Formula	Space group	Functional	Result
Co2ZnGa	I4/mmm	r2SCAN	largest site-resolved magnetic moment 1.16 μB; μ_0M_s 0.00 T; magnitude of the spin polarization at the Fermi level 0.00 %; FM stabilisation energy against the most favourable competing order -31 meV per magnetic atom
CdAlBiTe	R3m	strained cells' levels (r2SCAN, without spin-orbit coupling)	hole deformation potential Ξ_h 2.7 eV
MgSb₂O₄	P4₂/mbc	Boltzmann equation in r2SCAN	wave-like tunneling fraction of the lattice thermal conductivity at 300 K from the Boltzmann transport equation with r2SCAN 6.61 %; ratio of largest to smallest principal lattice thermal conductivity at 300 K from the phonon Boltzmann equation at the r²SCAN level 1.73; r2SCAN BTE phonon thermal conductivity κ_ph in the direction of poorest heat conduction at 300 K 3.63 W/(m K); mean relative phonon linewidth at 300 K (BTE, r2SCAN) 1.69 %; isotropic average of the lattice thermal conductivity tensor at 300 K (Boltzmann transport, r2SCAN meta-GGA) 4.51 W/(m K); r2SCAN orientationally averaged lattice thermal conductivity κ_lat for 20 nm grains at 300 K 2.21 W/(m K)
C12A7 electride (Ca₆Al₇O₁₆)	-	Boltzmann equation in r2SCAN	wave-like tunneling fraction of the lattice thermal conductivity at 300 K from the Boltzmann transport equation with r2SCAN 18.38 %; mean relative phonon linewidth at 300 K (BTE, r2SCAN) 2.04 %